With MACE-MPA-0 (machine-learned potential), we obtain for Ti2Ag (No. 139) (-2% [100] uniaxial strain) (remark: without LO-TO splitting) an ω_max(Γ) of 283 cm-1.

With PET-OMat-S (machine-learned potential), we obtain for Pt5AlGe (No. 123) an elastic stiffness c44 of 89.05 GPa, a Poisson's ratio (Hill) of 0.338, a speed of sound (longitudinal, polycrystalline) of 4.230 km/s, a S-wave velocity of the polycrystalline material of 2.091 km/s and a Debye temperature from elastic constants of 277.6 K.

With EAM (force field), we obtain for TiTaWAl (No. 216) a bulk modulus B0 of 154 GPa.

Calculations on IrAg2CuAl4 (No. 156) (-1.6% [11-20] uniaxial strain) with r2SCAN yield a mean atomic volume of 15.6 Å3/atom.

With HSE06, we obtain for Y2CuAgSn (No. 38) (at 6 GPa) a mean atomic volume of 21.1 Å3/atom.

Calculations on nickel monophosphide (NiP) (No. 63) with r2SCAN yield an avg. Fermi velocity vF of 6.881 10⁵ m/s.

With HSE06, we obtain for Mg2CdHg4S7 (No. 160) (+1.5% equibiaxial strain in (0001), other strain components zero) a mean nearest-neighbour (NN) spacing of 2.537 Å, a shortest center-to-vertex distance in the Cd coordination polyhedron of 2.567 Å and a maximum first-shell bond length around cadmium of 2.574 Å.

Calculations on ZrOSe (No. 129) with PBEsol yield a VRH shear modulus G of 86.06 GPa, a Hill-averaged Young's modulus of 219.0 GPa, an elastic stiffness c11 of 260.7 GPa, an elastic stiffness c12 of 136.7 GPa and an elastic stiffness c13 of 104.1 GPa.

With HLE17, we obtain for NaPSe3 (No. 12) a hole effective mass mh* harmonically averaged over directions of 0.985 m₀.

Calculations on In2AlAs2P (Cm) with r2SCAN yield a hole effective mass mh* harmonically averaged over directions of 0.180 m₀.

Calculations on V3Mo3N4 (P4mm) with PBEsol yield a density of states within about 0.2 eV of the Fermi energy of 0.450 states/eV per atom.

Calculations on Zn4S3Se (P3m1) with PET-MAD-S 1.6 (machine-learned potential) yield a Tr(κL)/3 at 300 K of 19.70 W m-1 K-1, a κL (⊥ c, 300 K) of 20.91 W m-1 K-1, a lattice thermal conductivity in the c direction at 300 K of 17.27 W m-1 K-1 and an average lattice thermal conductivity of the isotopically pure crystal at 300 K of 20.79 W m-1 K-1.

With PET-OMAD-S (machine-learned potential), we obtain for Mo2CoB2 (Immm) (+1% biaxial strain in the (001) plane) a mean atomic volume of 10.1 Å3/atom.

With LAK, we obtain for AgTi (Cmme) (on the lattice of MgTi) a density of states within about 0.2 eV of the Fermi energy of 0.780 states/eV per atom and an avg. Fermi velocity vF of 2.612 10⁵ m/s.

Calculations on AgGaSiSe4 (No. 82) with PET-MAD-S 1.6 (machine-learned potential) yield a mean atomic volume of 24.8 Å3/atom.

With HSE06, we obtain for PtCu2 (P-62m) an enthalpy of formation of -0.10 eV atom⁻¹.